First-principles data

formula	case	method	remark	result
OH⁻-induced cleavage in water of the Si-Si bond in the Si(OH)-Si dimer of a silicon cluster model (a nine-atom Si(100) cage plus H caps)	3 additional explicit water molecules, 1 M etchant, direct pathway without adduct formation	ωB97M-V/C-PCM//B3LYP-D4	this method missed its lab check; the change with temperature is unreliable; a lower path may exist	decadic logarithm of the Eyring–Polanyi rate per bond in s⁻¹ at 80 °C with etchant at 1 mol dm⁻³ 3.2
HF2⁻ attack on SiH3-Cl in water leading to Si–Cl cleavage	3 additional explicit H₂O, etchant at 1 mol L⁻¹, associative reaction path	ωB97M-V/C-PCM//B3LYP-D4	this method missed its lab check; the change with temperature is unreliable; rough, as its top isn't a saddle	decadic logarithm of the Eyring–Polanyi rate per bond in s⁻¹ at 80 °C with etchant at 1 mol dm⁻³ 7.5
H2SO4-aided reaction of SiF3-N(SiH3)2 (SiN cluster model) with liquid water to break the Si-N bond	3 additional explicit water molecules, 1 M preassociated etchant, associative pathway	LC-ωPBE-D3(BJ)/SMD//B3LYP-D4	this method missed its lab check; the change with temperature is unreliable; ωB97M-V's Si-N barriers are far below those from measured etch rates	log₁₀(k_TST/s⁻¹) per bond (80 °C, [preassociated etchant] = 1 M) 4.6; log₁₀(k_TST/s⁻¹) per bond (160 °C, [preassociated etchant] = 1 M) 4.3
Ga–As bond oxidation in Ga(OH)2(H2O)-AsH2 (GaAs cluster model) by aqueous H2O2	4 extra explicit H2O, [etchant] = 1 M, multistep oxidation pathway	ωB97M-V/C-PCM//B3LYP-D4	this method missed its lab check; the change with temperature is unreliable; probably too high, as this functional overestimates saddles with a long O-O bond; the metal has fewer neighbors than in many solids, so may react far more easily than its film; the metal may hold too few waters; ωB97M-V's barriers on metals are below measured ones	decadic logarithm of the Eyring–Polanyi rate per bond in s⁻¹ at 80 °C with etchant at 1 mol dm⁻³ -5.0
Ge-Ge bond-breaking attack of HF2⁻(aq) on the Ge(GeH3)F2-GeH3 cluster model of germanium	3 additional explicit H₂O, etchant at 1 mol L⁻¹, associative reaction path	PBE0-D3(BJ)/SMD//B3LYP-D4	this method missed its lab check; the change with temperature is unreliable; the vibrations don't confirm a saddle; B3LYP-D4 and ωB97M-V disagree, so the saddle may be misplaced; ωB97M-V's barriers for Ge and SiGe are far above those from measured etch rates	decadic logarithm of the Eyring–Polanyi rate per bond in s⁻¹ at 80 °C with etchant at 1 mol dm⁻³ -9.1
breaking of the Si-Ge bond in a cluster model of SiGe, SiH2F-GeH3, on reaction with F⁻ in the aqueous phase	3 additional explicit H₂O, etchant at 1 mol L⁻¹, associative reaction path	ωB97M-V/C-PCM//B3LYP-D4	this method missed its lab check; the change with temperature is unreliable; ωB97M-V's barriers for Ge and SiGe are far above those from measured etch rates	decadic logarithm of the Eyring–Polanyi rate per bond in s⁻¹ at 80 °C with etchant at 1 mol dm⁻³ 4.2
acidic hydrolysis of Ge(OH)3-F with H3O⁺ in aqueous solution (Ge–F bond scission)	3 additional explicit H₂O, etchant at 1 mol L⁻¹, associative reaction path	r2SCAN-D4/SMD//B3LYP-D4	this method missed its lab check; the change with temperature is unreliable; probably too high, as the hydronium must stay beside the bond	decadic logarithm of the Eyring–Polanyi rate per bond in s⁻¹ at 80 °C with etchant at 1 mol dm⁻³ 2.8; decadic logarithm of the Eyring–Polanyi rate per bond in s⁻¹ at 160 °C with etchant at 1 mol dm⁻³ 2.6
the aqueous cleavage of the Ti-O bond of TiF3-OTi(OH)3 (a cluster model of TiO2) by HCl	3 further explicit waters, etchant at 1 mol/L, its parts already together, a path on which the metal first binds the new group	LC-ωPBE-D3(BJ)/SMD//B3LYP-D4	this method missed its lab check; the change with temperature is unreliable; the metal has fewer neighbors than in many solids, so may react far more easily than its film; the metal may hold too few waters; ωB97M-V's barriers on metals are below measured ones; forms with a further bridge, which can be much lower, were left out	log₁₀(k_TST/s⁻¹) per bond (80 °C, [preassociated etchant] = 1 M) 4.7